{"compound": "NbBr5/Si-terminated NbSi2(10-12) with an Nb precoverage of 16.9 nm⁻²", "system": "surface cell area 1.53 nm²", "method": "rev-vdW-DF2", "remark": "the surface itself rearranges; a bond is so stretched that an adsorbate may be little more than its pieces; the layer rearranges into a lower form than its reference; an adsorbed state may be short-lived; it may split as it lands; the layer is metastable", "shortest bond from adsorbate Nb to surface Nb [Å]": 2.64, "shortest bond from adsorbate Br to surface Nb [Å]": 2.57, "longest Nb-Br bond length within the adsorbate [Å]": 2.65}